Simulation summary

4H-SiC, antisite C on the Si sublattice adjacent to P on the Si site, 4H polytype, charge +1, C1 symmetry, local vibrational mode: the 4th highest of 7, mostly of atoms other than the defect's C and P, in a phonon gap; r2SCAN (remark: its lab check passed, but had no case like this); isotope shift of the harmonic wavenumber (¹³C in place of ¹²C at the defect's C) -2.0 cm-1
monoclinic HfO2 in P2_1/c, Si on the Hf site adjacent to Sn on the Hf site, charge 0, C1 symmetry, local vibrational mode: the 3rd highest of 3; r2SCAN (remark: its lab check passed, but had no case like this; may lie within the host's longitudinal optical band); isotope shift of the harmonic wavenumber (³⁰Si in place of ²⁸Si at the defect's Si) -8.3 cm-1
diamond cubic Si in Fd-3m, substitutional As adjacent to C in an interstitial position, charge +1, C1 symmetry, local vibrational mode: the 2nd highest of 2, mainly a stretch of Si-C; r2SCAN; isotope shift of the harmonic wavenumber (¹³C in place of ¹²C at the defect's C) -26.7 cm-1; isotope shift of the harmonic wavenumber (³⁰Si in place of ²⁸Si at a Si 1.74 Å from the defect's C) -6.8 cm-1
wurtzite GaN in P6_3mc, Sc on the Ga site adjacent to H in an interstitial position, charge -1, Cs symmetry, local vibrational mode: the 2nd highest of 4; r2SCAN; isotope shift of the harmonic wavenumber (D in place of the defect's H) -376.0 cm-1; harmonic H/D wavenumber ratio (D in place of the defect's H) 1.377